DFT results

HSE06+D3(BJ) gives rhombohedral ordered NbSe1.75S0.25 (R3m) a calculated band gap of 0.00 eV.

As measured, unstrained Cr3Si (A15, Pm-3n) has a band gap of 0 eV (metallic, no gap). DFT (r2SCAN) predicts that A15 trichromium silicide (-2% equibiaxial strain in (111)) has a calculated band gap of 0.00 eV.

DFT (r2SCAN) predicts that ScCo3C (Pm-3m) (on the lattice of ScRh3C) has a calculated band gap of 0.00 eV.

WC gives cubic LiNaO4Se (F-43m) a calculated band gap of 3.53 eV.

HISS predicts that monoclinic ordered Zr0.5Ti0.5VN (Pm) has a calculated band gap of 0.00 eV.

PBEsol+DMFT predicts that orthorhombic Ca2Co2Mg (Immm) has a calculated band gap of 0.00 eV.

AM05 predicts that tetragonal CGe13 (I-4m2) has a calculated band gap of 0.00 eV.

HSE12s predicts that YZrPb (P4/nmm) has a calculated band gap of 0.00 eV.

DFT (LDA) gives monoclinic AsBa4BrClRh (P2/m) ([010] axis strained by +2%, remaining dimensions unchanged) a calculated band gap of 0.86 eV.

optB86b-vdW predicts that cubic Ir7Os (Fm-3m) has a calculated band gap of 0.00 eV.

DFT (LDA) gives orthorhombic FeRe2Sn3 (Cmmm) a calculated band gap of 0.00 eV.

DFT (LDA) predicts that triclinic SeTe5 (P1) has a calculated band gap of 0.00 eV.